DFT results

o-TmMnO3 by LDA+U, by the generalised Bloch theorem -> generalized Bloch theorem (GBT) stabilization energy of a spin spiral with respect to the lowest-energy collinear configuration 0.0 meV per magnetic atom
MgMnTi2O6 [R3] by LDA+U, by the generalised Bloch theorem -> generalized Bloch theorem (GBT) stabilization energy of a spin spiral with respect to the lowest-energy collinear configuration 0.0 meV per magnetic atom
Sr2FeAlO6 [P4/mmm] by LDA, by the generalised Bloch theorem -> generalized Bloch theorem (GBT) stabilization energy of a spin spiral with respect to the lowest-energy collinear configuration 0.0 meV per magnetic atom